Simulation summary

DFT-PBE gives Ti5VSn3 in P63/mcm a volume per atom of 18.1 Å^3/atom.
RPBE gives ordered TiSi0.5Ge0.5 in C2/m ((001) biaxial strain, ε = +2.4%) a volume per atom of 16.3 Å^3/atom.